First-principles data

amorphous Nb55Hf45 oxide
functional: r2SCAN with HSE06's shift
remark: a learned potential made the glass
theoretical Tauc optical gap: 4.32 eV
RI at 633 nm: 2.130

amorphous 52.7Al2O3–32.1ZrO2–15.3TiO2 (mol%)
functional: r2SCAN with HSE06's shift
remark: a learned potential made the glass
theoretical Tauc optical gap: 4.23 eV
RI at 633 nm: 1.879

amorphous 48.3Ta2O5–21.2La2O3–30.5HfO2 (mol%)
functional: r2SCAN with HSE06's shift
remark: a learned potential made the glass
theoretical Tauc optical gap: 4.96 eV
RI at 633 nm: 2.073

amorphous 43.9Ta2O5–56.1HfO2 (mol%)
functional: r2SCAN with HSE06's shift
remark: a learned potential made the glass
theoretical Tauc optical gap: 4.69 eV
RI at 633 nm: 2.060

amorphous 23.5In2O3–43.2SnO2–18.5GeO2–14.8WO3 (mol%)
functional: r2SCAN with HSE06's shift
remark: a learned potential made the glass
theoretical Tauc optical gap: 3.15 eV
RI at 633 nm: 2.042

amorphous Sb34As20Te46
functional: r2SCAN with HSE06's shift
remark: a learned potential made the glass; this method failed a lab check: Tauc gap, between like materials
theoretical Tauc optical gap: 0.648 eV

amorphous 54Al2O3–30Ta2O5–16Nb2O5 (mol%)
functional: r2SCAN with HSE06's shift
remark: a learned potential made the glass
theoretical Tauc optical gap: 4.67 eV
RI at 633 nm: 1.911

amorphous 50.9HfO2–18.3Al2O3–30.8SiO2 (mol%)
functional: r2SCAN with HSE06's shift
remark: a learned potential made the glass
theoretical Tauc optical gap: 5.83 eV
RI at 633 nm: 1.808

amorphous Si56Ba32B12 oxide
functional: r2SCAN with HSE06's shift
remark: a learned potential made the glass
theoretical Tauc optical gap: 6.14 eV
RI at 633 nm: 1.618

amorphous 49.1CaO–22.7Al2O3–28.2SiO2 (mol%)
functional: r2SCAN with HSE06's shift
remark: a learned potential made the glass
theoretical Tauc optical gap: 5.89 eV
RI at 633 nm: 1.671

amorphous 55.1HfO2–36.8SrO–8.1La2O3 (mol%)
functional: r2SCAN with HSE06's shift
remark: a learned potential made the glass
theoretical Tauc optical gap: 5.48 eV
RI at 633 nm: 1.947

amorphous Sn71Ga15W14 oxide
functional: r2SCAN with HSE06's shift
remark: a learned potential made the glass
theoretical Tauc optical gap: 3.09 eV
RI at 633 nm: 2.017

amorphous 58.1HfO2–34.4ZrO2–7.5La2O3 (mol%)
functional: r2SCAN with HSE06's shift
remark: a learned potential made the glass
theoretical Tauc optical gap: 5.29 eV
RI at 633 nm: 2.100

amorphous 66.7GeO2–33.3Ta2O5 (mol%)
functional: r2SCAN with HSE06's shift
remark: a learned potential made the glass
theoretical Tauc optical gap: 4.99 eV
RI at 633 nm: 1.897

amorphous Sb34Te66
functional: r2SCAN with HSE06's shift
remark: a learned potential made the glass; this method failed a lab check: Tauc gap, between like materials
theoretical Tauc optical gap: 0.700 eV

amorphous Hf0.8Si0.11Al0.09O0.782N0.782
functional: r2SCAN with HSE06's shift
remark: a learned potential made the glass
theoretical Tauc optical gap: 3.37 eV
RI at 633 nm: 2.381